Computed values

[vdW-DF-C09] CsK3S2 (Fmmm): me* = 0.34 mₑ
[HSE12s] C2N2O6S2 (C2/c), pressurized to 6 GPa: me* = 2.65 mₑ
[r2SCAN+rVV10] C10H4O2Se4 (P-1), at the lattice parameters of C10H4O2S4: me* = 1.74 mₑ
[DFT (LDA)] ordered Si0.5Ge0.5S2 (I-4), under biaxial strain of -3% in the (100) plane, other dimensions fixed: me* = 0.85 mₑ
[vdW-DF-C09] Na2SiMoN4 (I-4), +4.5% (001) biaxial strain: me* = 1.03 mₑ
[DFT-PBEsol] Na5CuO2Te (P4/mmm), +3.6% shear strain between [100] and [001]: me* = 0.47 mₑ
[DFT-r2SCAN] GaS (gallium(II) sulfide) (R-3m), uniaxially strained by +2.4% along [11-20] (remark: doubtful): me* = 0.49 mₑ
[GLLB-SC] GeS2 (germanium(IV) sulfide) (I-42d), -1% (100) biaxial strain: me* = 0.93 mₑ